Computed values

Task: estimate the HSE06 hybrid DFT result for a Ru substitutional on Ga (Ru_{Ga}) in wurtzite gallium(III) nitride (Q = 0, S = 1/2, point group ~Cs).
Answer: sum of Ga atomic spin populations 0.07 electrons, sum of N atomic spin populations 0.23 electrons and sum of Ru atomic spin populations 0.70 electrons